Calculated properties

Within r2SCAN, an In atom (bonded to 5 O; 2.72 Å from the defect) at an O vacancy (charge +2; the missing O was bonded to 1 In, 1 Ga and 1 Zn; nearest metals Zn at 2.2 Å, Ga at 2.5 Å, In at 2.7 Å, Ga at 3.2 Å and In at 3.4 Å) in a-InGaZnO₄ cooled at a rate of 3 × 10¹² K/s (remark: such values missed their lab check, which had only other elements; a learned potential made the glass) is found to have a quadrupole coupling C_Q of ¹¹⁵In of -460 MHz and a field-gradient asymmetry η of 0.30.